{"compound": "Cs2SI2Cl2Br2", "space_group": "Fmmm", "method": "r2SCAN+D3(BJ)-ATM", "remark": "doubtful: it includes the strain energy of another functional's geometry", "ΔH_mix relative to Cs₂SCl₄Br₂ (I4/mmm) and Cs₂SI₄Br₂ (I4/mmm) [meV per atom]": -28.55}